DFT results

Formula  System  Method  Remark  Result
CoCp(CO)2 adsorbed on bare hexagonal La2O3(0001)  coverage 0.83 per nm², intact  HSE06-D3//r²SCAN+rVV10  not checked against measurements  adsorption energy (negative if bound) -1.36 eV
SiH3Cl adsorbed on Ni/Si-terminated NiSi(111) precovered with 1.3 iPr-amd per nm²  1.54 nm² cell, iPr-amd: N,N'-diisopropylacetamidinate  rev-vdW-DF2  this method missed its lab check on clean surfaces; an adsorbed state may be short-lived  adsorption energy (negative if bound) -0.48 eV
GeH4 adsorbate on a hydroxylated monoclinic HfO2(001) surface with a bridging OH coverage of 7.6 per nm²  coverage 0.95 per nm², intact  ωB97M-V//r²SCAN+rVV10  not checked against measurements  adsorption energy (negative if bound) -0.37 eV
CoCp(CO)2 adsorbed on Si(111), with one CH3 on each top Si atom  coverage 0.87 per nm², intact  ωB97M-V//r²SCAN+rVV10  not checked against measurements  adsorption energy (negative if bound) -0.47 eV
SiH2Cl2 adsorbed on Si-terminated IrSi(011) (axes b < a < c) precovered with 5.1 F per nm²  1.57 nm² cell  r²SCAN+rVV10//rev-vdW-DF2  the same calculation in rev-vdW-DF2 missed its lab check on clean surfaces; it may split as it lands  adsorption energy (negative if bound) -0.70 eV
CH3 adsorbed on the PF3-precovered Si-terminated CoSi2(111) surface (1.8 PF3/nm²)  1.12 nm² cell  r²SCAN+rVV10//rev-vdW-DF2  the same calculation in rev-vdW-DF2 missed its lab check on clean surfaces  adsorption energy (negative if bound) -2.25 eV; change in adsorption energy from the clean surface (positive if weaker) 0.09 eV
CH3CH(CH3)OH adsorbed on Rh(111) precovered with 1.9 (MeCp) per nm²  1.57 nm² cell  optB88-vdW//rev-vdW-DF2  the same calculation in rev-vdW-DF2 missed its lab check on clean surfaces  adsorption energy (negative if bound) -0.84 eV
adsorbed BCl3 on a bare monoclinic ZrO2 (001) surface  coverage 0.93 per nm², intact  r²SCAN+rVV10  not checked against measurements; the surface is metastable, as it has a lower form; at best metastable, as a reacted form is lower in r2SCAN+rVV10; a bond of the surface opens  adsorption energy (negative if bound) -3.07 eV